Calculated properties

| crystal | space group | system | method | result |
|---|---|---|---|---|
| Y4NiRh2Pd | R-3m | - | DFT-PBEsol | volume 19.5 Å³/atom |
| TaCu3Po4 | Fmm2 | - | DFT (r2SCAN) | bulk modulus 32 GPa |
| SrBeSiO(BO3)2 | R3 | - | DFT (r2SCAN) | density 2.81 g/cm³; energy above competing phases 110 meV/atom; cohesive energy 6.42 eV/atom |
| MoFeSi | F-43m | - | hybrid DFT (HSE06) | calculated band gap 0.31 eV |
| Sr4IrIn | C2/c | - | DFT (r2SCAN) | volume 35.2 Å³/atom |
| BeB2S4 | I-4 | temperature: 300 | Boltzmann equation in r2SCAN | mean lattice thermal conductivity in r2SCAN at 300 K 56.2 W/(m K); lattice thermal conductivity in its worst direction at 300 K by the Boltzmann equation in r2SCAN 50.70 W/(m K); ratio of the best direction's lattice thermal conductivity to the worst's at 300 K by the Boltzmann equation in r2SCAN 1.32; mean width of the phonons, as a share of their frequency, at 300 K by the Boltzmann equation in r2SCAN 0.36 %; share of the lattice thermal conductivity that is tunnelling between modes at 300 K by the Boltzmann equation in r2SCAN 0.21 % |
| Sr3Cu4O8 | P2_1/c | - | r2SCAN+U | volume 13.7 Å³/atom |
| Be6Al4Si8C11N4 | P3m1 | - | r2SCAN+rVV10 | calculated least direct gap 2.43 eV |